Calculations on the (110) surface of La3NOS2 (C2/m) (7.8 Å film) with HISS+SOC yield an electron affinity of 1.54 eV.

Calculations on a (100) slab of Pb2SnS3 (approximately 8 Å thick, {110} in cubic notation, with cadmium replacing the outermost lead) with vdW-DF-cx yield an electron affinity of 4.17 eV.

With DFT-LDA, we obtain for the (11-20) facet of HgSnS (P3m1) (d_slab = 3.9 Å) an electron affinity of 4.06 eV.

Calculations on the (11-20) facet of BaAuZnIn (R3m) (d_slab = 4.5 Å) with hybrid DFT (HSE06) (remark: doubtful: this k-mesh is coarse for a metal) yield an electron affinity of 3.37 eV.

Calculations on the (001) surface of BaHfSe3 (Cmcm) (10.4 Å film) with hybrid DFT (HSE06) yield an electron affinity of 3.24 eV.

With WC, we obtain for the (11-20) facet of CsTlO2 (R-3m) (d_slab = 7.1 Å) an electron affinity of 2.42 eV.

With r²SCAN+rVV10, we obtain for the (001) facet of ferberite (FeWO4) (d_slab = 7.4 Å) an electron affinity of 5.30 eV.

With LDA+U, we obtain for the (110) facet of chalcopyrite CuGaSe2 (d_slab = 4.0 Å) an electron affinity of 4.06 eV. In the lab, CuGaSe2 (I-42d) shows an electron affinity of 4 eV.